Calculated properties

crystal & space group & case & theory & remark & result \\
\hline
cubic Pt & Fm-3m, cubic & shear displacement of 1/2[1-10] across the (110) slip plane & DFT-r2SCAN & not checked against measurements & unstable stacking energy, atoms relaxed only perpendicular to the fault plane 549 mJ/m²; u_max/u_slip on the γ-line, with relaxation only perpendicular to the slip plane 0.5; τ_max (relaxed only along the normal) 7.91 GPa \\
reaction Ti(HN(CH3)2)(N(CH3)2)2Cp(NH)* → Ti(N(CH3)2)2Cp(NH)* + HN(CH3)2* on N/Ti-terminated TiN(100) & - & - & RPBE//rev-vdW-DF2 & the barrier may be far too high, as the path may not begin at the reactant's lowest pose & Ea from the adsorbed reactant 0.55 eV \\
beta-PbF2 (111) & - & reaction Pb* + 2 F* → Pb vacancy + PbF2(g) at a top Pb atom (originally bonded to 7 F), 1.35 nm² cell & RPBE//r2SCAN+rVV10 & not checked against measurements; the vacancy's form may be peculiar to r2SCAN+rVV10 & etch product desorption energy 2.96 eV \\
CH3NC(a) → CH2NC(a) + H(a) on the Co(0001) facet & - & - & optB88-vdW//rev-vdW-DF2 & not checked against measurements & ΔrE for separately adsorbed species 0.39 eV \\
C & Fd-3m & under a constant hydrostatic pressure of 8 GPa, in tension along [111], other stresses relaxed, stress and strain counted from the hydrostatic state & DFT-r2SCAN & - & ε_trans (⊥ load, ⊥ [1-10]) at ε_axial = +1% -0.1 %; ε_trans (⊥ load, ⊥ [1-10]) at ε_axial = +2.5% -0.1 %; ε_trans (⊥ load, ⊥ [1-10]) at ε_axial = +5% -0.2 %; ε_trans (⊥ load, ⊥ [1-10]) at ε_axial = +7.5% -0.3 %; ε_trans (⊥ load, ⊥ [1-10]) at ε_axial = +10% -0.4 %; ε_trans (⊥ load, ⊥ [1-10]) at ε_axial = +12.5% -0.5 % \\
alpha-Al2O3 & - & Al vacancy complexed with the H interstitial, charge -2, atom: O with 1 H at 0.99 Å and 3 Al at 1.87 to 1.99 Å, 1.0 Å from the defect & PBEsol ΔSCF on r2SCAN geometries & such values missed their lab check & ΔEB(O 1s) relative to the perfect crystal 0.69 eV \\
gas-phase oxidative-addition pathway from RhH(CO)3 + NH3 to RhH2(NH2)(CO)3 & - & - & r2SCAN-D4//ωB97X-D3(BJ) & the same calculation in ωB97M-V missed its lab check on activation energies & activation enthalpy at 298 K relative to the separated reactants on the singlet surface 130.1 kJ/mol \\
4H-SiC & - & Os-for-Si substitution, on the quasi-cubic site of Si, net spin 2 μB at charge +2 and 1 μB at charge +1 & DFT-HSE06 & such energies were too low in their lab check & vertical emission energy for radiative electron capture at charge state +2 2.56 eV; vertical defect-to-conduction-band transition energy, initial charge +1 3.07 eV; classical (Franck-Condon) emission energy for radiative hole capture at charge +1 0.07 eV; vertical photoionization energy for hole emission from charge state +2 0.58 eV \\